First-principles data

1. CoCp(CO)2 adsorbed on α-cristobalite SiO2(101) with 4.9 Si-CH3 per nm², intact molecule, surface coverage 0.61 nm^-2: r2SCAN+rVV10 shortest nonbonded Co···H distance between adsorbate Co and surface H 2.93 Å, largest change in Co–C bond distance upon adsorption 0.013 Å